formula; method; remark; activation barrier from the adsorbed reactant [eV]
SiHSiH_ad → 2 SiH_ad on Mo(321); optB88-vdW//rev-vdW-DF2; the same calculation in rev-vdW-DF2 missed its lab check; 0.37
CH3NHCH(ads) → CH3NHC(ads) + H(ads) on the Ru(0001) surface; RPBE//rev-vdW-DF2; -; 0.13